θ-CuAl₂ with Ru substituted on Al sites at the (101)[010] symmetric tilt grain boundary, one impurity atom per 0.92 nm²
functional: DFT (r2SCAN)
remark: not checked against measurements; a lower structure of the clean boundary exists
E_seg,min (from a substitutional site in bulk CuAl₂, negative if bound): -0.53 eV